Simulation summary

BaPdAgSb$_2$ in Cmme, Bi$_{\mathrm{Sb}}$ (4-fold site), substituted fraction x = 1/12 by r2SCAN+SOC => substitutional energy 0.41 eV
Mg$_6$ZnIn$_2$ in P$\bar{6}$2m, Cd$_{\mathrm{Mg}}$ (12-fold site), substituted fraction x = 1/18 by GGA-PBEsol => substitutional energy 0.08 eV
BeCd$_4$Te$_5$ in Cm, Sb$_{\mathrm{Te}}$ (next to 1 Be), substituted fraction x = 1/15 by GGA-PBEsol => substitutional energy 1.51 eV
cubic perovskite SrFeO3 in Pm-3m, V substituting for Fe, 1 in 7 by HSE => substitutional energy -4.94 eV
MnNiN$_2$ in I$\bar{4}$2d, Zn$_{\mathrm{Ni}}$, substituted fraction x = 1/8 by r2SCAN+rVV10 => substitutional energy 0.06 eV
AgAs$_2$ in P2$_1$/c, Cd$_{\mathrm{Ag}}$, substituted fraction x = 1/8 by r²SCAN => substitutional energy 0.16 eV
AgCuGa$_2$Se$_2$Te$_2$ in C2, Sb$_{\mathrm{Te}}$, substituted fraction x = 1/10 by WC (remark: doubtful: it includes the strain energy of another functional's geometry) => substitutional energy 0.94 eV
YHfZn$_2$ in P4/mmm, Hg$_{\mathrm{Zn}}$, substituted fraction x = 1/16 by MACE-MPA-0 (machine-learned potential) => substitutional energy 0.18 eV